Computed values

| compound | space group | case | theory | substitution energy E_sub [eV] |
|---|---|---|---|---|
| L10 PtNi | - | Pt-site Ga, 1 in 16 | MACE-MPA-0 (machine-learned potential) | -0.98 |
| tetragonal In₂PBi | I4̄2d, tetragonal | Bi-site Sn, 1 in 8 | r2SCAN meta-GGA | 0.71 |